Simulation summary

When ordered Sn1.5Si1.5C4 (space group R3m) (at 6 gigapascals) is calculated with r2SCAN, the average volume per atom is 11.8 Å³ per atom.
We ran r2SCAN on Mg3CdSnO6 (space group R3m) and found that its average volume per atom is 13.3 Å³ per atom.
When LiInGa4Se8 (space group P-42m) is calculated with PBEsol, the average volume per atom is 24.7 Å³ per atom.
We ran SevenNet-0 (machine-learned potential) on cesium tetrafluoromanganate(II) (space group I4/mmm) and found that its average volume per atom is 20.9 Å³ per atom.
When Ca2Rh3Zn (space group R-3m) (+2% [0001] uniaxial strain) is calculated with SOGGA, the average volume per atom is 17.4 Å³ per atom.
When dimagnesium tricarbide (space group C2/m) is calculated with PBEsol, the average volume per atom is 10.8 Å³ per atom.
We ran PBEsol on Mg3S2Te (space group P-3m1) (-3% [11-20] uniaxial strain) and found that its average volume per atom is 19.7 Å³ per atom.
When HgScAu (space group P-62m) is calculated with HISS, the average volume per atom is 20.1 Å³ per atom.